First-principles data

crystal & space group & method & remark & formation energy from the elements [eV atom⁻¹] & measured \\
\hline
HgCd$_{2}$S$_{2}$Te & Imm2 & PET-OMat-S (machine-learned potential) & - & -0.42 & - \\
GaPdNb & I4mm & AM05 & - & -0.50 & - \\
La$_{4}$S$_{4}$TeSe & C2/m & DFT-LDA & - & -2.05 & - \\
B8P3As4Sb & Pm & PET-OMAD-S (machine-learned potential) & - & -0.08 & - \\
La3RuZn2 & P4/mmm & MACE-MPA-0 (machine-learned potential) & - & -0.27 & - \\
SnCuAgZr & F$\bar{4}$3m & rMS-RPBEl & doubtful: it includes the strain energy of another functional's geometry & -0.13 & - \\
Mo$_{6}$Ta$_{2}$Nb & P$\bar{3}$1m & r2SCAN meta-GGA & - & -0.11 & - \\
Cu$_{4}$RuNb & F$\bar{4}$3m & r2SCAN meta-GGA & - & -0.03 & - \\
chalcopyrite silver aluminium sulfide & I$\bar{4}$2d & r2SCAN meta-GGA & - & -0.93 & - \\
TiMgCs$_{2}$Te$_{4}$ & I$\bar{4}$2m & r2SCAN meta-GGA & - & -1.10 & - \\
Pd3InSnBi & R3 & DFT-LDA & doubtful: it includes the strain energy of another functional's geometry & -0.30 & - \\
LaGe$_{2}$NbO$_{8}$ & I$\bar{4}$m2 & DFT-LDA & - & -2.55 & - \\
Ba2Ag2O3 & C2/m & DFT (PBEsol) & - & -1.54 & - \\
Cu$_{2}$BaSi & R$\bar{3}$m & r2SCAN meta-GGA & - & -0.30 & - \\
Ag2ZnGeSe4 & I-42m & HSE06 hybrid DFT & - & -0.41 & - \\
Hg$_{4}$CdS$_{3}$Te$_{2}$ & R3m & N12 & - & -0.12 & - \\
Cu$_{2}$Zr$_{3}$ & I4/mmm & r2SCAN meta-GGA & - & -0.09 & - \\
Mg₄AuCu & I422, no. 97 & BLYP & - & -0.37 & - \\
kawazulite (Te$_{2}$Bi$_{2}$Se) & - & rev-vdW-DF2 & - & -0.30 & formation enthalpy = -112 kJ/mol \\
Al$_{2}$CuZr & P4/mmm & SCAN+rVV10 & - & -0.47 & - \\
AlInCu$_{2}$Pt$_{2}$Ti$_{2}$ & P$\bar{4}$m2 & vdW-DF2 & - & -0.53 & - \\
In$_{2}$Ni$_{6}$N & Fm$\bar{3}$m & DFT-LDA & - & -0.23 & - \\
BiSb$_{3}$SeTe$_{5}$ & Cm & DFT-LDA & doubtful: it includes the strain energy of another functional's geometry & -0.14 & - \\
Al3N2P & I-4m2 & N12 & - & -0.77 & - \\